DFT results

According to r2SCAN+rVV10, a free-standing (-101) film of 16 cation layers cut from monoclinic (P21/c) Hf0.5Zr0.5O2 (Hf and Zr in alternate planes, bare) (remark: not checked against measurements) has a surface stress σs parallel to the 5.21 Å side of the cell (+ tensile, − compressive) of -2.32 N/m, an in-plane surface stress normal to the 5.21 Å lattice vector (positive = tensile) of 4.98 N/m and an absolute value of the shear surface stress τxy with x parallel to the 5.21 Å lattice vector of 0.02 N/m.